DFT results

| Compound | Symmetry | Case | Theory | Result |
|---|---|---|---|---|
| Au2Cu2Sn | I4mm, #107 | platinum dopant on a gold site (PtAu) (10-fold site), 1/10 substitution | r2SCAN | density of states within about 0.4 eV of the Fermi energy 0.310 states/eV per atom |
| FeNi8Pd6Pt | Cmmm, #65 | - | optB86b-vdW | density of states within about 0.4 eV of the Fermi energy 1.349 states/eV per atom; degree of spin polarisation around EF -49.13 %; maximum site-projected spin moment 3.035 Bohr magnetons |
| HfSi2 | C2/c | Nb substituting for Hf, 1 in 10 | HSE06 | density of states within about 0.4 eV of the Fermi energy 0.242 states/eV per atom |
| BiPd6Zn | P4/mmm, #123 | neutral zinc monovacancy (VZn), calculated in a cell of 32 atoms | vdW-DF3-opt2 | density of states within about 0.4 eV of the Fermi energy 0.744 states/eV per atom |
| BaPd5Ga2 | Immm | Cd substituting for Pd (9-fold site), 1 in 20 | PBEsol | density of states within about 0.4 eV of the Fermi energy 0.366 states/eV per atom |
| F6HgTc | C2/m, #12 | - | LDA | density of states within about 0.4 eV of the Fermi energy 0.863 states/eV per atom |
| NbRhPtPd | I-4m2 | Ir substituting for Rh, 11.1% Ir | v2-sregTM | density of states within about 0.4 eV of the Fermi energy 0.688 states/eV per atom |
| AlCuGa4O8 | F-43m, #216 | neutral oxygen monovacancy (VO) (next to 1 Cu and 3 Ga), calculated in a cell of 28 atoms | r2SCAN | density of states within about 0.4 eV of the Fermi energy 0.031 states/eV per atom |
| GaGeMn | P4/nmm, #129 | iron dopant on a manganese site (FeMn), 1/8 substitution | LDA | density of states within about 0.4 eV of the Fermi energy 0.708 states/eV per atom; degree of spin polarisation around EF -17.71 %; cell spin magnetic moment 16.8 Bohr magnetons; maximum site-projected spin moment 2.389 Bohr magnetons |
| Ga2La5Sn | I4/mcm, #140 | - | HISS | density of states within about 0.4 eV of the Fermi energy 0.708 states/eV per atom |
| Al4Pt3Rh | R3, #146 | lead dopant on an aluminum site (PbAl) (next to 6 Al, 5 Pt and 2 Rh), 1/16 substitution | HISS | density of states within about 0.4 eV of the Fermi energy 0.327 states/eV per atom |
| CaGa4Ti2 | I4/mmm, #139 | neutral titanium monovacancy (VTi), calculated in a cell of 28 atoms | HISS | density of states within about 0.4 eV of the Fermi energy 0.468 states/eV per atom |
| Pt3RuSi4Zr2 | P-4m2, #115 | neutral platinum monovacancy (VPt) (5-fold site), calculated in a cell of 30 atoms | SOGGA11 | density of states within about 0.4 eV of the Fermi energy 0.340 states/eV per atom |
| ordered Ta0.75Nb0.25Ru | P4/mmm, #123 | platinum dopant on a ruthenium site (PtRu) (site 4 of 4), Pt doping level: 12.5% | PBEsol | density of states within about 0.4 eV of the Fermi energy 0.866 states/eV per atom |
| HfTiN | P3m1 | neutral Ti interstitial, 27-atom cell | PBEsol | density of states within about 0.4 eV of the Fermi energy 0.573 states/eV per atom |
| La6Al2O | Fm-3m | - | HSE06 | density of states within about 0.4 eV of the Fermi energy 0.723 states/eV per atom |